Simulation summary

ZrTiSe2Te2 (P3m1), neutral Te vacancy (next to 3 Zr), 24-atom cell, from the pure elements
functional: LDA
remark: doubtful: it includes the strain energy of another functional's geometry
defect formation enthalpy ΔHf: 3.0 eV

CaY3Pt8 (#156), neutral Y-on-Pt antisite defect (site 4 of 4), 36-atom simulation cell, with respect to the elemental phases
functional: PET-OMAD-S (machine-learned potential)
defect formation enthalpy ΔHf: 0.9 eV

RhAg7 (#225), neutral Ag monovacancy (next to 12 Ag), Ag-rich environment, 32 atoms per supercell
functional: HSE06
remark: doubtful: it includes the strain energy of another functional's geometry
defect formation enthalpy ΔHf: 0.7 eV

InGa3Sb4 (#6), neutral Sb-on-In antisite defect, 32-atom simulation cell, with respect to the elemental phases
functional: PET-MAD-S 1.6+D3(BJ) (machine-learned potential)
defect formation enthalpy ΔHf: 1.5 eV

NbVI6 (#162), neutral I monovacancy, 24-atom simulation cell, with respect to the elemental phases
functional: PET-OMat-S+D3(BJ) (machine-learned potential)
defect formation enthalpy ΔHf: 2.3 eV

PtSnTa2Se8 (#156), neutral Ta monovacancy (site 2 of 2), 36-atom simulation cell, with respect to the elemental phases
functional: r²SCAN+D3(BJ)
defect formation enthalpy ΔHf: 3.2 eV

Hf2SnS3Se3 (P3m1), neutral S vacancy (site 2 of 3), 63-atom cell, from the pure elements
functional: LDA
remark: doubtful: it includes the strain energy of another functional's geometry
defect formation enthalpy ΔHf: 1.9 eV

Hf3Pd12Ag (#123), neutral Pd monovacancy (site 2 of 5), 32-atom simulation cell, with respect to the elemental phases
functional: r2SCAN
defect formation enthalpy ΔHf: 1.4 eV